With r²SCAN, we obtain for TlHgScSm (#216) a net moment without 4f moments of 0.90 μB per formula unit, a magnetisation without 4f moments of 0.11 T and a spin polarisation at Fermi level percent without 4f moments of 2.
Calculations on B8CuDy2O16 (P2_1/c, monoclinic) with r²SCAN yield a net moment without 4f moments of 1 μB per formula unit and a magnetisation without 4f moments of 0.044 T.
Calculations on NiSmO$_{3}$ (#62) with r²SCAN (remark: 4f levels left out) yield a net moment without 4f moments of 1 μB per formula unit, a magnetisation without 4f moments of 0.22 T and a spin polarisation at Fermi level percent without 4f moments of 100.
Calculations on zircon-type CrTbO$_{4}$ with r²SCAN (remark: 4f levels left out) yield a net moment without 4f moments of 1 μB per formula unit, a magnetisation without 4f moments of 0.15 T and a spin polarisation at Fermi level percent without 4f moments of 100.